Simulation summary

MoTe2F in R-3m / PBEsol / formation energy: -0.4 eV per atom
monoclinic Sr2W3O8 in C2/m, No. 12, cell parameters taken from Sr2V3O8 / PBEsol (remark: doubtful: a missing or small moment may come from starting with too little spin, or none) / density of states within about 0.4 eV of the Fermi level: 0.450 states/eV per atom
MnRh5Au2 in I4/mmm / PBEsol+DMFT (remark: not the ground state) / calculated band gap: 0.0 eV
YLuSn in P4/nmm / v2-sregTM / density of states within about 0.2 eV of the Fermi level: 0.693 states/eV per atom
rhombohedral Zn2HfSiO6 in R3, No. 146 / PBEsol (remark: doubtful: two programs disagree under PBEsol) / elastic constant C33: 282.5 GPa / Poisson's ratio (Hill average): 0.293 / longitudinal speed of sound in a polycrystal: 7.069 km/s
trigonal LaAlGeN2O2 in P3m1, No. 156 / PBEsol / hole mass (harmonic mean over directions): 1.390 m_e
rhombohedral PbCd3S3Se in R3m, No. 160, under an applied pressure of 2 GPa / HSE06 / change in volume: -3.613 %
orthorhombic YTaBi2O8 in Cmmm, No. 65 / LDA / density of states within about 0.4 eV of the Fermi level: 0.226 states/eV per atom
rock-salt MgS in Fm-3m / HISS / calculated band gap: 4.4 eV
orthorhombic Fe2Ir in Cmcm, No. 63 / N12 (remark: not the ground state) / calculated band gap: 0.0 eV
TaMo2PtSe8 in P2/m / r2SCAN+rVV10 / volume: 22 Å³ per atom
trigonal MnFe3Al2 in P-3m1, No. 164 / SevenNet-l3i5 (machine-learned potential) / formation energy: -0.3 eV per atom
C12H30I4N2 in C2/m / PBEsol+D3(BJ) (remark: doubtful) / mean electron effective mass: 2.26 electron masses
tetragonal Ge2Sn3ZnO6 in P4mm, No. 99 / HSE06 / calculated band gap: 1.3 eV
trigonal LiAcFeH6 in P3m1, No. 156, uniaxially strained by -0.5% along [0001] / HSE06 / volume: 10 Å³ per atom
Ga2TeS in P63mc / HSE06+D3 / calculated band gap: 1.4 eV
tetragonal VPd2Ge in I4/mmm, No. 139 / PET-OMat-S (machine-learned potential) (remark: not the ground state) / shear modulus (Hill average): 26.60 GPa / Young's modulus (Hill average): 75.44 GPa / elastic constant C11: 177.8 GPa / elastic constant C12: 163.3 GPa / elastic constant C13: 127.9 GPa / elastic constant C33: 189.5 GPa
trigonal TaSn3S5Te3 in P3m1, No. 156 / SCAN+rVV10 / volume: 25 Å³ per atom
AuBi3O6 in P2/m / PBEsol (remark: doubtful) / hole mass (harmonic mean over directions): 1.673 m_e
rhombohedral InGa3Sb3As in R3m, No. 160 / r2SCAN / volume: 29 Å³ per atom
monoclinic SnGe2Si3N8 in Cc, No. 9 / r2SCAN / volume: 12 Å³ per atom
orthorhombic V5B6 in Cmmm, No. 65, under biaxial strain of +1.2% in the (001) plane / r2SCAN / volume: 9 Å³ per atom
orthorhombic Zr3AlO in Cmcm, No. 63, under biaxial strain of +0.5% in the (001) plane / LDA / calculated band gap: 0.0 eV
cubic BaZrIrAl in F-43m, No. 216 / HSE06 / mean electron effective mass: 0.22 electron masses
trigonal PbGe3C2 in P3m1, No. 156 / r2SCAN / density: 6.951 g/cm³ / mean distance to the nearest neighbour: 2.062 Å / lattice constant a: 3.674 Å / lattice constant c: 9.179 Å / mean distance from the Pb site to its 3 nearest neighbours: 2.292 Å
monoclinic PdNi3 in C2/m, No. 12, spin polarization neglected / PBEsol (remark: doubtful: the average over energy may be far from the value at the Fermi level itself, and can even change the other way) / density of states within about 0.2 eV of the Fermi level: 2.934 states/eV per atom
tetragonal ScNbBi in I4/mmm, No. 139 / optPBE-vdW / volume: 23 Å³ per atom
orthorhombic Mo2VReTe8 in Imm2, No. 44 / MS-PBEl (remark: doubtful: it includes the strain energy of another functional's geometry) / formation energy: -0.2 eV per atom
monoclinic Zr4N5 in C2/m, No. 12 / HSE06 / formation energy: -1.7 eV per atom
rhombohedral La3Ir7Pd2 in R-3m, No. 166 / r2SCAN / calculated band gap: 0.0 eV
TiNiPtAl in F-43m / r2SCAN / density of states within about 0.2 eV of the Fermi level: 0.785 states/eV per atom / mean Fermi velocity: 3.107 10⁵ m/s
rhombohedral TaNbPtCo3 in R3m, No. 160 / r2SCAN (remark: doubtful: the cells may be in different spin or electronic states, so their differences needn't come from the stated change) / volume: 13 Å³ per atom